First-principles data

GGA-PBE gives ZrTiO4 (C2/m) (remark: doubtful) a hole effective mass (harmonic mean over directions) of 2.333 m₀.

PBE+D3 gives cadmium lead sulfide (Cd₅PbS₆) (Cm, No. 8) a theoretical bandgap energy of 1.09 eV.

GGA-PBE gives TaNb3N4 (P3m1) an a-axis length of 3.178 Å, a length of lattice vector c of 12.07 Å, a density of 8.111 g/cm^3 and an average nearest-neighbour interatomic distance of 1.982 Å.

GGA-PBEsol predicts that ordered In₀.₆Al₀.₄As (I4̄m2, No. 119) has an atomic volume of 26.0 Å3/atom.